DFT results

formula, symmetry, system, method, remark, magnetic moment [μB/atom], experiment
Co4PtNi4, "I4/mmm, no. 139", -2.4% uniaxial strain parallel to [100], r²SCAN, -, 1.18, -
D03 Fe3Si, -, -, GGA-PBEsol, -, 1.18, "saturation moment per atom 1.15 μB (D0_3, polycrystal, 300 K, MPMS magnetometry)"
NbMn2Te6, "C2/m, no. 12", -, HSE, -, 0.67, -
LiMnIrO6, "P312, no. 149", -, r²SCAN, doubtful, 0.11, -
UPtIn, "P-62m, no. 189", +4.5% (10-10) biaxial strain, MS0, -, 0.84, "unstrained UPtIn (Fe2P type, P-62m): saturation moment per atom 0.0833 μB (polycrystal, 4.2 K, spontaneous moment)"
Ag3VF7, "Cm, no. 8", cell parameters taken from Ag3MnF7, r²SCAN, -, 0.09, -
Tm2O2Se, "P-3m1, no. 164", -, SCAN+rVV10, -, 0.80, -
W2CoPt2Ni, "P4mm, no. 99", -, GGA-PBEsol, -, 0.34, -
Hf2TiO5, "Cmc2_1, no. 36", under an applied pressure of 4 GPa, HSE, -, 0.25, -
Fe13Ge3, "Pm-3m, no. 221", "uniaxial strain ∥ [110]: +1.5%, transverse dimensions constant", HSE, -, 2.30, -
CrNb2CN2, "P-3m1, no. 164", -, r²SCAN, -, 0.48, -
Sc3CrN, "Pm-3m, no. 221", -, LDA, not the ground state, 0.75, -